First-principles data

Crystal & Space group & System & Method & Remark & Result \\
\hline
molybdenum diarsenide & C2/m, #12 & using the TaAs2 cell parameters & DFT (LDA) & - & average DOS within approximately ±0.2 eV of the Fermi level 0.417 states/eV per atom \\
Cd4SSe2Te & R3m, #160 & - & SevenNet-l3i5 (machine-learned potential) & without LO-TO splitting & highest phonon wavenumber at q = 0 (without LO–TO splitting) 193 cm⁻¹ \\
MgZrTiO5 & Cmc21, #36 & - & hybrid DFT (HSE06) & - & volumetric mass density 4.098 g/cm^3; ⟨d_NN⟩ 1.939 angstrom; lattice constant a 3.862 angstrom; b-axis lattice constant 10.03 angstrom; c-axis lattice parameter 10.18 angstrom; average nearest-neighbor distance around Ti (CN = 6) 1.986 angstrom \\
LiAgZnSiSe3Te & P1, #1 & - & r2SCAN+SOC & - & V/N 24.7 A^3/atom \\